Computed values

Calculations on RbSbS3 (space group P2_1) with r²SCAN+rVV10 yield a bulk modulus B of 19 GPa. With r²SCAN+U+rVV10, we obtain for Gd3CuO6 (space group P-1) a bulk modulus B of 138 GPa. With r²SCAN, we obtain for BiCuOS (space group P4/nmm) a bulk modulus B of 95 GPa. Calculations on Fe6Ge2B (space group P-62m) with r²SCAN yield a bulk modulus B of 180 GPa. Calculations on MgAl2Te4 (space group I-4) with r²SCAN+rVV10 yield a bulk modulus B of 32 GPa. With r²SCAN+U, we obtain for ZnMnS2 (space group P3m1) a bulk modulus B of 68 GPa. With r²SCAN, we obtain for rubidium disulfide (space group P-62m) a bulk modulus B of 18 GPa. With r²SCAN, we obtain for KTi4N5 (space group R-3m) a bulk modulus B of 199 GPa. Calculations on Ta5Mo6Fe (space group Immm) with r²SCAN yield a bulk modulus B of 232 GPa. Calculations on o-silicon phosphide with r²SCAN+rVV10 yield a bulk modulus B of 36 GPa. Calculations on Si2BP (space group I-42d) with r²SCAN yield a bulk modulus B of 126 GPa. Calculations on BaLaF5 (space group C2/c) with r²SCAN+rVV10 yield a bulk modulus B of 69 GPa.